Within rev-vdW-DF2, adsorbed CH3CH2OH on Mo(110) is found to have a zero-point energy change on adsorption of 0.03 eV, a net Bader charge on the adsorbate of -0.06 e, a work function change on adsorption (one adsorbate per 1.12 nm²) of -0.90 eV and a highest harmonic wavenumber of the adsorbate of 3341 cm-1.